With r2SCAN+rVV10, we obtain for the band of the Si-O stretch of OH bonded to Si (mixed with the bend of OH bonded to Si; motion of the slab's own bonds; 5 modes per cell) at the reacting site after the step Hf-O-H* + AlMe3 → Hf-O-AlMe2* + CH4 (earlier: HfCl4 binds at O-H and loses Cl as HCl, then H2O replaces the grafted group's Cl with OH, releasing HCl (three times)) on SiO₂(101) (α-cristobalite, 4.9 single silanols/nm²) (1.6 nm² per periodic cell) (remark: such values missed their lab check in r2SCAN+rVV10; the product may have lower forms) a harmonic wavenumber (intensity-weighted mean) of 943 cm-1 and a harmonic wavenumber with D in place of H of 913 cm-1.